{"formula": "In2Al8As5Sb5", "sg": "P1", "case": "Ge substituting for In (next to 3 As and 1 Sb), 1 in 4", "xc": "DFT-r2SCAN", "lattice parameter a [angstrom]": 4.270, "lattice constant b [angstrom]": 7.334, "c-axis length [angstrom]": 17.43, "lattice volume change on a per-atom basis [%]": -0.477}
{"formula": "TlHgCl", "case": "film, in (100) orientation,, about 9 Å thick (on the ordered crystal's own axes)", "xc": "DFT-PBEsol", "lattice parameter a [angstrom]": 4.364, "lattice constant b [angstrom]": 8.851, "average nearest-neighbor distance [angstrom]": 2.979, "geometric thickness (center to center of the outermost atoms) [angstrom]": 6.857}
{"formula": "SnBi₁₂O₂₀", "sg": "I23, #197", "xc": "DFT-r2SCAN", "lattice parameter a [angstrom]": 10.26}
{"formula": "KIBr2", "sg": "R-3m", "xc": "DFT-HSE06", "lattice parameter a [angstrom]": 5.317, "c-axis length [angstrom]": 24.56, "volumetric mass density [g/cm^3]": 2.700, "average nearest-neighbor distance [angstrom]": 2.871, "shortest nearest-neighbor distance [angstrom]": 2.705}